First-principles data

[r2SCAN] amorphous Ga-Zn mixed oxide with a molar Ga-to-Zn ratio of 5:1, O atom (bonded to 2 Ga and 1 Zn; 2.16 Å from the defect) at interstitial H (charge +1; as a hydroxyl; nearest metals Ga at 2.4 Å, Ga at 2.5 Å, Ga at 2.9 Å, Ga at 3.1 Å and Zn at 3.3 Å) (remark: not checked against measurements; a learned potential made the glass; without the cell's charged background, about 0.2 eV higher per unit of positive charge; with the core hole its sign may differ): O 1s XPS binding energy shift (initial-state approximation) referenced to the mean of all O sites in the defect-free film = 0.12 eV, O 1s BE shift (initial state only, same atom, defective minus pristine) = 0.34 eV
[r2SCAN ΔSCF on r2SCAN+rVV10 geometries] fluorinated monoclinic HfO2(001), with 7.6 bridging F per nm², surface Hf atom (bonded to 4 O and 2 F, and to C of the adsorbate; 1.0 Å below the adsorbate-free surface's top heavy atom) beside intact adsorbed Ru(EtCp)2, coverage 0.95 per nm² (remark: its lab check passed, but had no case like this; one of several forms of this termination; the surface is metastable, as it has a lower form; less sure for a transition metal in a compound): Hf 4f7/2 initial-state shift vs. the substrate line = -0.03 eV
[PBE0-D3(BJ) on r2SCAN+rVV10 geometries] a-Si:H supercell of composition H₁₂Si₁₀₈ (hydrogen atomic fraction 10%), reaction Si-H + NH3 → Si-NH2 + H2 of one molecule with one Si-H bond, at a 1.5 Å bond chosen as representative, where the Si under attack has one H neighbor at 1.50 Å and three Si at 2.35, 2.36 and 2.36 Å, and the leaving H is bound to 1 Si (remark: barely checked against measurements; a learned potential made the glass; probably about 0.2 eV too low, to judge by coupled cluster on molecules; the highest of 2 saddles): transition-state energy above the molecule's lowest state beside the bond = 0.39 eV
[HISS] near-interface V_O for SiO₂ on the polar c-plane faces of 4H-SiC, depth 5.0 Å in a-SiO₂ from interface 1, on Si-face 4H-SiC (0001) (remark: one site in one model; a metastable level in HSE06; the same calculation in HSE06 missed its lab check): Fermi level above the 4H-SiC VBM at which charge states +2 and +1 have equal formation energy = 1.04 eV
[r2SCAN] amorphous indium tungsten oxide (In:W = 5:1 in atomic ratio) with interstitial hydrogen, in charge state -1, bonded as H–O(In)2 with O–In distances 2.13, 2.18 Å, next O 1.93 Å from H (remark: a learned potential made the glass; this method's wavenumbers just missed their lab check): harmonic O–H bond-stretching wavenumber = 3560 cm^-1, oxygen–hydrogen bond length = 0.975 Å, net atomic charge of H from Bader analysis = 0.62 e
[PBEsol on HSE06 geometries] monoclinic ZrO₂, Ge_Zr-Sc_Zr associate, charge 0, spin 1/2, about C1 symmetry, nucleus: Ge with 6 O at 1.86 to 2.02 Å, part of the defect, 1.86 Å from the atom with the most spin (remark: a lower, rearranged state exists): germanium-73 quadrupole coupling constant (QCC) = 7.33 MHz, atomic spin population (Voronoi partitioning) = -0.004 electrons
[transition-state theory on HSE06-D3(BJ)//r2SCAN+rVV10] α-quartz SiO₂(0001) (bare, siloxane-bridged surface, no silanols), etch step (*O)3SiF + HCl(g) → (*O)2SiClF + *OH (HCl breaking the Si-O back bond; once the site has reacted with 1 HF), periodic slab with a lateral area of 1.44 nm² (remark: r2SCAN+rVV10 missed its lab check on barriers): log10 of the rate of passage through the TS in s⁻¹ per free site from the gas-phase reactant at 1 Torr and 25 °C = -18.1, log10 of the rate of passage through the TS in s⁻¹ per free site from the gas-phase reactant at 1 Torr and 250 °C = -9.4, log10 of the rate of passage through the TS in s⁻¹ per free site from the gas-phase reactant at 1 Torr and 600 °C = -4.6, common logarithm of the rate coefficient in s⁻¹ for crossing the barrier from the adsorbed state at 25 °C = -12.8, common logarithm of the rate coefficient in s⁻¹ for crossing the barrier from the adsorbed state at 250 °C = -2.7
[r2SCAN-D4/SMD//B3LYP-D4] Si–Br bond-breaking reaction in water between H₃PO₄ and the Si(SiH₃)₃–Br cluster model of halogen-etched Si, microsolvated by 3 extra waters, 1 mol/L etchant, associative route (remark: this method missed its lab check): free energy of the adduct intermediate relative to the isolated reactants at 25 °C = 12.0 kJ mol⁻¹, ΔG(TS2, Si–Br cleavage + H transfer) vs. separated reactants at 25 °C = 16.7 kJ mol⁻¹
[ωB97M-V/C-PCM//B3LYP-D4] Si-Cl bond cleavage in Si(SiH₃)₃-Cl (cluster model of halogen-etched Si) by aqueous HF₂⁻, microsolvated by 3 extra waters, 1 mol/L etchant, associative route (remark: this method missed its lab check): Gibbs free energy barrier at 25 °C (largest rise from the reactants or any preceding minimum) = 24.1 kJ mol⁻¹, decadic logarithm of the Eyring–Polanyi rate per bond in s⁻¹ at 25 °C with etchant at 1 mol dm⁻³ = 8.6
[r2SCAN on HSE06 geometries] beta-Si₃N₄, C_Si-Hf_Si associate, charge +1, spin 1/2, about C1 symmetry, nucleus: Si with 4 N at 1.70 to 1.77 Å, 3.28 Å from the atom with the most spin: atomic spin population (Voronoi partitioning) = 0.001 electrons
[r2SCAN ΔSCF on r2SCAN+rVV10 geometries] OH-covered β-Ga₂O₃(010) (terminal hydroxyl density 5.8 nm⁻², bridging hydroxyl density 5.8 nm⁻²), surface Ga atom (bonded to 4 O, and to N of the adsorbate; 1.9 Å below the adsorbate-free surface's top heavy atom) beside the adsorbed product of the step O-Sn(NMe2)3* + H2O → O-Sn(NMe2)2(OH)* + HNMe2 (earlier: Sn(NMe2)4 binds at O-H and loses NMe2 as HNMe2), θ = 0.73 nm⁻² (remark: its lab check passed, but had no case like this; its calibration, in a metal, may not carry over; the product may have lower forms): EB(Ga 2p3/2) (adsorbate-free surface E_vac = 0, calibrated to one experimental line) = 1122.54 eV
[ωB97X-D3(BJ)] product complex of the gas-phase protolysis TaCp(CO)4 + N2H4 → Ta(NH2NH)(CO)4 + CpH, singlet spin state: entropy relative to the separated reactants at 298 K and 1 bar = -165.1 J/(mol K), sum of Hirshfeld atomic charges Σq over the fragment from reactant 1 = -0.01 e